Q: What does DFT-PBEsol give for the cesium indium ruthenium hydride CsInRuH6 (P312)?
A: The lowest optical phonon frequency at Γ (imaginary shown as negative) is 37.15 cm⁻¹, the mean high-frequency relative permittivity is 4.747, the long-wavelength index of refraction (isotropic average) is 2.179 and the Δn (ne − no) is -0.401.